r2SCAN predicts that Ti2GaN (P63/mmc, no. 194) has an epitaxial strain on ZnO(0001) at the optimal symmetry-conserving lattice match of 6.5 %, a minimal coincident interface area (MCIA) with ZnO(0001) at 2% tolerance of 145 Å², a misfit strain for the best simple symmetry-preserving match to ZnO(0001) of 7.9 % and an epitaxial strain on ZnO(0001) (best simple match) of 7.9 %.